Formula  Space group  Case  Theory  Remark  Result
IrBi3O7 (iridium bismuth oxide)  No. 63  Se dopant on a Bi site (4-fold site), site fraction 1/12  DFT-PBEsol  doubtful: the cell's symmetry or starting geometry may have kept it from a lower structure  electronic density of states near the Fermi level (within about 0.4 eV) 0.352 states/eV per atom
Cr-Mn-Fe compound CrMn5Fe2  No. 139  neutral Fe-on-Mn antisite (next to 2 Cr, 4 Fe and 6 Mn), periodic cell with 32 atoms  DFT-r2SCAN  doubtful: the cell may not be fully relaxed  electronic density of states near the Fermi level (within about 0.4 eV) 0.837 states/eV per atom
Rh-Pt-Pd-Sn compound RhPtPdSn  No. 47  neutral Sn monovacancy, periodic cell with 32 atoms  vdW-DF-C09  -  electronic density of states near the Fermi level (within about 0.4 eV) 0.915 states/eV per atom
Hf-Pd-Ag compound HfPd2Ag  No. 123  -  DFT-PBEsol  -  electronic density of states near the Fermi level (within about 0.4 eV) 0.345 states/eV per atom
V2CoNi5  I4/mmm  -  DFT-r2SCAN  doubtful  electronic density of states near the Fermi level (within about 0.4 eV) 0.830 states/eV per atom; spin polarization near EF 69.24 %; maximum spin magnetic moment on a single atom 1.181 μ_B; excess enthalpy over a mechanical mixture of Pm-3m VCo3 and Pm-3m VNi3 -17.33 meV atom⁻¹
Co2Pd7Ni5  P3m1  Mn substituting for Ni (site 4 of 5), 6.67% Mn  r2SCAN+rVV10  -  electronic density of states near the Fermi level (within about 0.4 eV) 1.037 states/eV per atom; spin polarization near EF -64.68 %; net spin magnetic moment per cell 33.81 μ_B; maximum spin magnetic moment on a single atom 3.913 μ_B
Ca5Bi3O12 (calcium bismuth oxide)  No. 189  neutral O monovacancy (5-fold site), periodic cell with 40 atoms  DFT-PBEsol  -  electronic density of states near the Fermi level (within about 0.4 eV) 0.098 states/eV per atom
Ca-Ni-Al compound CaNi4Al8  No. 12  neutral H at an interstitial site, periodic cell with 26 atoms  DFT (LDA)  -  electronic density of states near the Fermi level (within about 0.4 eV) 0.321 states/eV per atom